{"formula": "a-InGaZnO4 at a low density of 5.53 g/cm³", "case": "In atom (with a share of the trapped electrons; neighbours O at 2.13, 2.14 and 2.53 Å; nearest metal Ga at 2.77 Å; 3.12 Å from the defect) at interstitial H (charge -1; as a hydroxyl; nearest metals Ga at 2.4 Å, Zn at 2.5 Å, In at 3.1 Å, Ga at 3.4 Å and Zn at 3.6 Å)", "xc": "r²SCAN", "remark": "not checked against measurements; a learned potential made the glass; metals trap two of the electrons, and in HSE06 such forms are almost never as stable as charge +1; includes a lasting rearrangement of the glass; without the cell's charged background, about 0.2 eV higher per unit of positive charge; with the core hole its sign may differ", "initial-state In 1s binding-energy shift (relative to its element's mean in the defect-free film) [eV]": 0.48, "initial-state In 1s binding-energy shift (relative to the same atom without the defect) [eV]": 0.53}